With BEEF-vdW on rev-vdW-DF2 geometries, we obtain for an ordered monolayer of the carboxylic acid C12H25NO2 (R-COOH → RCOO* + H*, R = 11-aminoundecyl, H* on a surface anion) on bare (101) surface of anatase TiO2 (2-molecule cell, 5.17 molecules/nm²) (remark: not checked against measurements) a SAM formation energy per molecule vs the unfunctionalized surface and gas-phase precursor (negative if exothermic) of -1.47 eV.

Calculations on an ordered monolayer of the thiol C11H25NS (R-SH → RS* + ½ H2, R = 11-aminoundecyl) on bare W(110) (4.72 molecules per nm², 1 per cell) with rev-vdW-DF2 (remark: not checked against measurements) yield a SAM formation energy per molecule vs the unfunctionalized surface and gas-phase precursor (negative if exothermic) of -3.31 eV, an energy change per unit area on reaction of the gas with the uncoated surface (negative if energy is released) of -15.6 eV/nm² and a substrate workfunction (WF) before SAM deposition of 5.07 eV.

With BEEF-vdW on rev-vdW-DF2 geometries, we obtain for an ordered monolayer of the thiol C10H5F17S (R-SH → RS* + ½ H2, R = 1H,1H,2H,2H-perfluorodecyl) on pristine Pd(111) (1-molecule cell, 3.05 molecules/nm²) (remark: not checked against measurements; r2SCAN+rVV10's magnetism here may be an artefact) a SAM formation energy per molecule vs the unfunctionalized surface and gas-phase precursor (negative if exothermic) of -1.74 eV and a substrate workfunction (WF) before SAM deposition of 5.48 eV.

With rev-vdW-DF2, we obtain for an ordered monolayer of the phosphonic acid C10H6F17O3P (R-PO(OH)2 → RPO3H* + ½ H2, R = 1H,1H,2H,2H-perfluorodecyl) on pristine RuAl(110) (2-molecule cell, 2.28 molecules/nm²) (remark: not checked against measurements; r2SCAN+rVV10's magnetism here may be an artefact) a SAM formation energy per molecule vs the unfunctionalized surface and gas-phase precursor (negative if exothermic) of -2.37 eV, an energy change per unit area on reaction of the gas with the uncoated surface (negative if energy is released) of -5.4 eV/nm² and a substrate workfunction (WF) before SAM deposition of 4.94 eV.